Computed values

compound	space group	case	theory	result
Sb2Te3	Pnma	+3% biaxial strain in the (100) plane, other dimensions held	PBE+D3(BJ)	mean NN distance 2.905 angstrom; shortest bond length from Te to its first coordination sphere 2.844 angstrom; d_max from Te to its first coordination shell 3.393 angstrom
rhombohedral ordered HgSe0.5Te0.5	R3m, rhombohedral	-	PBEsol	ρ 7.938 g cm⁻³; mean NN distance 2.700 angstrom; unit cell dimension a 4.480 angstrom; cell length c 21.94 angstrom; avg. NN distance at the Hg site (4 neighbors) 2.745 angstrom